crystal; system; functional; remark; result
melt-quenched amorphous Si-Al-P-O (cation ratio Si:Al:P = 54:28:18); -; DFT (r2SCAN); a learned potential made the glass; static dielectric constant 4.206
melt-quenched amorphous Hf31.5Sc3.1O60.8N4.6; -; r2SCAN+rVV10; a learned potential made the glass; density 9.17 g/cm³
melt-quenched amorphous Si19.9Al18.4O50.6N11.1; -; r2SCAN with HSE06's shift; a learned potential made the glass; "theoretical Tauc gap 5.655 eV; refractive index at 633 nm 1.669"
melt-quenched amorphous La-Si-Al-O (cation ratio La:Si:Al = 40:36:24); -; hybrid DFT (HSE06); a learned potential made the glass; theoretical gap with tail states 5.470 eV
amorphous In72Ga18Zn10 oxide; -; r2SCAN+rVV10; a learned potential made the glass; "harmonic heat capacity (500 K) 0.444 J/(g K); harmonic heat capacity (600 K) 0.457 J/(g K)"
melt-quenched amorphous germanium-tellurium-sulfur (46 at.% Ge, 5 at.% Te and 49 at.% S); -; r2SCAN+rVV10; "a learned potential made the glass; this method failed its lab check; its conductivities tend to be low"; "Allen-Feldman thermal conductivity at 300 K 0.228 W/(m K); thermal diffusivity at 300 K 0.152 mm²/s"
melt-quenched amorphous germanium-phosphorus-tellurium-selenium (10 at.% Ge, 5 at.% P, 7 at.% Te and 78 at.% Se); -; r2SCAN+rVV10; "a learned potential made the glass; this method failed its lab check; its conductivities tend to be low"; "Allen-Feldman thermal conductivity (100 K) 0.118 W/(m K); Allen-Feldman thermal conductivity (150 K) 0.123 W/(m K); Allen-Feldman thermal conductivity (200 K) 0.126 W/(m K); Allen-Feldman thermal conductivity (250 K) 0.127 W/(m K); Allen-Feldman thermal conductivity (400 K) 0.128 W/(m K); Allen-Feldman thermal conductivity (500 K) 0.128 W/(m K)"
amorphous As39Ge26S35; -; r2SCAN with HSE06's shift; "a learned potential made the glass; this method failed a lab check: Tauc gap, between like materials"; theoretical Tauc gap 1.294 eV
amorphous Si79Mg21 oxynitride with 20% N; -; hybrid DFT (HSE06); a learned potential made the glass; theoretical gap with tail states 4.565 eV
amorphous Zr2Al2O7; interstitial B; hybrid DFT (HSE06); "this method failed its lab check; a learned potential made the glass"; "standard deviation over sites of the transition level above valence band (+2/+1) 0.58 eV; standard deviation over sites of the transition level above valence band (+3/+1) 0.32 eV"
melt-quenched amorphous GeTe9; -; r2SCAN+rVV10; a learned potential made the glass; density 5.58 g/cm³
melt-quenched amorphous Si0.603C0.397:H (32 at.% H, 2.045 g/cm3); -; r2SCAN+rVV10; "a learned potential made the glass; the alloy has partly unmixed; this method failed its lab check; its conductivities tend to be low"; Allen-Feldman thermal conductivity (600 K) 0.777 W/(m K)
amorphous Al51Sr29Si20 oxide; -; DFT (r2SCAN); a learned potential made the glass; formation energy -3.174 eV/atom
amorphous InGaZnO4; Al on In's site, mean over sites; hybrid DFT (HSE06); "this method missed its lab check; a learned potential made the glass; only 2 of 6 sites gave a value"; "vertical level above valence band (charge +1 to 0) 1.64 eV; vertical level below conduction band (charge +1 to 0) 1.06 eV"
melt-quenched amorphous Zr-Hf-La-O (cation ratio Zr:Hf:La = 52:25:23); -; r2SCAN+rVV10; a learned potential made the glass; "harmonic heat capacity (500 K) 0.422 J/(g K); harmonic heat capacity (600 K) 0.434 J/(g K)"
melt-quenched amorphous P-doped Al2O3 (23 cation % P); -; r2SCAN with HSE06's shift; a learned potential made the glass; "theoretical Tauc gap 6.259 eV; refractive index at 633 nm 1.616"